DFT results

formula; system; method; remark; formation energy at the Fermi energy of the electrode, using the H₂ molecule as the chemical potential reference [eV]
interstitial H in a TiN(111)/a-HfO₂/TiN(111) stack with an excess of 5.2 O per nm²; 0.9 Å from the outermost electrode layer at interface 1, areal density 8.6×10¹³ cm⁻²; DFT-PBEsol; "one site in one model; includes a wider rearrangement of the stack; not checked against measurements"; -0.67